First-principles data

Task: estimate the SG4 result for a neutral Ag vacancy (site 4 of 5) in PtAg15 (P-6m2) (32-atom cell, Pt-rich) (remark: doubtful: it includes the strain energy of another functional's geometry).
Answer: defect formation energy 0.99 eV

Task: estimate the r2SCAN meta-GGA result for a neutral Ga vacancy defect (Vac$_{\mathrm{Ga}}$) (site 4 of 4) in orthorhombic Ti$_3$Ga$_5$ (#47) (32-atom host supercell, Ga-rich regime).
Answer: defect formation energy 1.83 eV

Task: estimate the DFT (PBEsol) result for a neutral Ga vacancy defect (Vac$_{\mathrm{Ga}}$) (5-fold site) in tetragonal Y$_2$Pt$_4$InGa$_3$ (#115) (30-atom cell, μ$_i$ = μ$_i$(pure element)).
Answer: defect formation energy 2.06 eV

Task: estimate the DFT (PBEsol) result for a neutral Pd vacancy defect (Vac$_{\mathrm{Pd}}$) in orthorhombic Sr$_2$Pd$_4$Zn$_5$ (#69) (33-atom cell, μ$_i$ = μ$_i$(pure element)).
Answer: defect formation energy 1.63 eV

Task: estimate the BEEF-vdW result for a neutral B interstitial (B$_{\mathrm{i}}$) in tetragonal Fe$_8$Zn (#139) (27-atom host supercell, Zn-rich regime) (remark: doubtful: it includes the strain energy of another functional's geometry).
Answer: defect formation energy 1.43 eV

Q: What does PET-OMAD-S (machine-learned potential) give for neutral interstitial Mg (Mg$_{\mathrm{i}}$) in tetragonal Mg$_{14}$InBi (#123) (32-atom cell, μ$_i$ = μ$_i$(pure element))?
A: The defect formation energy is 1.81 eV.

Q: What does DFT (PBEsol) give for a neutral Sc vacancy defect (Vac$_{\mathrm{Sc}}$) (8-fold site) in monoclinic Sc$_4$BiSe$_2$ (#11) (28-atom cell, μ$_i$ = μ$_i$(pure element))?
A: The defect formation energy is 1.48 eV.

Q: What does vdW-DF2 give for a neutral Mg interstitial in MgPt6Bi (P4/mmm) (32-atom cell, from the pure elements) (remark: doubtful: it includes the strain energy of another functional's geometry)?
A: The defect formation energy is 4.85 eV.

Task: estimate the HSE06 hybrid DFT result for neutral interstitial Zr (Zr$_{\mathrm{i}}$) in cubic Zr$_4$As$_3$ (#220) (28-atom host supercell, Zr-rich regime) (remark: doubtful: it includes the strain energy of another functional's geometry).
Answer: defect formation energy 4.83 eV

Q: What does r2SCAN+rVV10 give for a neutral Si vacancy defect (Vac$_{\mathrm{Si}}$) (site 1 of 4) in monoclinic Ge$_5$Si$_2$ (#8) (42-atom host supercell, Ge-rich regime) (remark: doubtful: it includes the strain energy of another functional's geometry)?
A: The defect formation energy is 3.21 eV.

Q: What does DFT-LDA give for a neutral Ca vacancy defect (Vac$_{\mathrm{Ca}}$) in hexagonal Ca$_3$CoIn$_3$Sn$_2$ (#189) (27-atom cell, μ$_i$ = μ$_i$(pure element)) (remark: doubtful: it includes the strain energy of another functional's geometry)?
A: The defect formation energy is 2.11 eV.

Task: estimate the DFT-LDA result for a neutral Se vacancy defect (Vac$_{\mathrm{Se}}$) (site 2 of 3) in monoclinic Pb$_7$Se$_3$Te$_4$ (#8) (42-atom cell, μ$_i$ = μ$_i$(pure element)) (remark: doubtful: it includes the strain energy of another functional's geometry).
Answer: defect formation energy 2.51 eV

Task: estimate the DFT (PBEsol) result for a neutral Cu vacancy defect (Vac$_{\mathrm{Cu}}$) (site 2 of 3) in orthorhombic AuCu$_5$Zn$_2$ (#55) (32-atom cell, μ$_i$ = μ$_i$(pure element)).
Answer: defect formation energy 0.92 eV

Q: What does SevenNet-0 (machine-learned potential) give for a neutral O vacancy defect (Vac$_{\mathrm{O}}$) (next to 1 Mg, 2 Sn and 1 Zn) in orthorhombic MgZnSnO$_4$ (#74) (28-atom cell, μ$_i$ = μ$_i$(pure element))?
A: The defect formation energy is 5.07 eV.

Task: estimate the HSE06 hybrid DFT result for neutral Hf on the Zr site (Hf$_{\mathrm{Zr}}$) in tetragonal HfZrIr$_4$Zn$_2$ (#123) (32-atom cell, μ$_i$ = μ$_i$(pure element)) (remark: doubtful: it includes the strain energy of another functional's geometry).
Answer: defect formation energy -0.19 eV

Task: estimate the DFT (PBEsol) result for a neutral Ge vacancy defect (Vac$_{\mathrm{Ge}}$) (site 3 of 4) in trigonal Sn$_3$Ge$_4$C (#156) (32-atom cell, μ$_i$ = μ$_i$(pure element)).
Answer: defect formation energy 1.11 eV

Task: estimate the MACE-MPA-0 (machine-learned potential) result for a neutral In vacancy defect (Vac$_{\mathrm{In}}$) (site 3 of 3) in orthorhombic ordered Sc$_{0.625}$In$_{0.375}$N (#47) (32-atom cell, μ$_i$ = μ$_i$(pure element)).
Answer: defect formation energy 2.21 eV

Task: estimate the DFT (PBEsol) result for a neutral Ag vacancy defect (Vac$_{\mathrm{Ag}}$) in tetragonal Au$_5$AgGa (#123) (28-atom cell, μ$_i$ = μ$_i$(pure element)).
Answer: defect formation energy 0.70 eV

Q: What does DFT-LDA give for a neutral Cr vacancy in Ta2CrRu (Fm-3m) (32-atom cell, from the pure elements)?
A: The defect formation energy is 1.72 eV.

Task: estimate the r2SCAN meta-GGA result for a neutral O vacancy defect (Vac$_{\mathrm{O}}$) (site 3 of 3) in monoclinic Sc$_5$CO$_5$ (#12) (33-atom cell, μ$_i$ = μ$_i$(pure element)).
Answer: defect formation energy 7.07 eV

Q: What does HSE06 hybrid DFT give for a neutral C vacancy defect (Vac$_{\mathrm{C}}$) (next to 4 Si) in triclinic Sn$_3$Si$_5$C$_2$Ge$_6$ (#1) (32-atom cell, μ$_i$ = μ$_i$(pure element)) (remark: doubtful: it includes the strain energy of another functional's geometry)?
A: The defect formation energy is -0.02 eV.

Task: estimate the optB88-vdW result for a neutral Mo vacancy defect (Va$_{\mathrm{Mo}}$) in cubic ZrV$_4$Mo (#216) (24-atom cell, μ$_i$ = μ$_i$(pure element)) (remark: doubtful: it includes the strain energy of another functional's geometry).
Answer: defect formation energy 4.57 eV

Q: What does OFR2 give for neutral interstitial O (O$_{\mathrm{i}}$) in rhombohedral KLi$_6$IrO$_6$ (#166) (28-atom cell, μ$_i$ = μ$_i$(pure element)) (remark: doubtful: it includes the strain energy of another functional's geometry)?
A: The defect formation energy is 0.71 eV.

Q: What does r2SCAN meta-GGA give for a neutral Sc vacancy defect (Vac$_{\mathrm{Sc}}$) in monoclinic Sc$_2$Co$_2$Si (#12) (35-atom cell, μ$_i$ = μ$_i$(pure element))?
A: The defect formation energy is 3.08 eV.

Q: What does r2SCAN meta-GGA give for neutral Cu on the Nb site (Cu$_{\mathrm{Nb}}$) in tetragonal Nb$_2$MoCu (#123) (32-atom cell, μ$_i$ = μ$_i$(pure element))?
A: The defect formation energy is 0.98 eV.

Q: What does r2SCAN meta-GGA give for a neutral H interstitial (H$_{\mathrm{i}}$) in trigonal TlHgInCl$_6$ (#149) (27-atom cell, μ$_i$ = μ$_i$(pure element))?
A: The defect formation energy is 1.41 eV.

Q: What does MACE-MPA-0 (machine-learned potential) give for a neutral O interstitial (O$_{\mathrm{i}}$) in trigonal Cd$_5$HgSe$_4$Te$_2$ (#156) (36-atom cell, μ$_i$ = μ$_i$(pure element))?
A: The defect formation energy is -0.33 eV.

Task: estimate the r2SCAN meta-GGA result for a neutral La vacancy defect (Vac$_{\mathrm{La}}$) (4-fold site) in tetragonal La$_3$SnO$_2$ (#139) (30-atom cell, μ$_i$ = μ$_i$(pure element)).
Answer: defect formation energy 0.07 eV

Q: What does DFT (PBEsol) give for a neutral Sc vacancy defect (Vac$_{\mathrm{Sc}}$) in cubic Sc$_3$SnO (#221) (35-atom cell, μ$_i$ = μ$_i$(pure element))?
A: The defect formation energy is 0.46 eV.

Q: What does r2SCAN meta-GGA give for a neutral N vacancy defect (Vac$_{\mathrm{N}}$) (next to 1 Mo and 5 Ta) in monoclinic Ta$_2$MoAlN$_2$ (#11) (24-atom cell, μ$_i$ = μ$_i$(pure element))?
A: The defect formation energy is 2.64 eV.

Q: What does r2SCAN meta-GGA give for a neutral Se vacancy defect (Vac$_{\mathrm{Se}}$) in tetragonal Sr$_2$Cu$_3$Se$_2$O$_2$ (#139) (36-atom cell, μ$_i$ = μ$_i$(pure element)) (remark: doubtful: a missing or small moment may come from starting with too little spin, or none)?
A: The defect formation energy is 3.03 eV.

Task: estimate the SCAN+rVV10 result for a neutral H interstitial (H$_{\mathrm{i}}$) in orthorhombic Ta$_2$O$_5$ (#63) (42-atom host supercell, O-rich regime) (remark: doubtful: it includes the strain energy of another functional's geometry).
Answer: defect formation energy 0.34 eV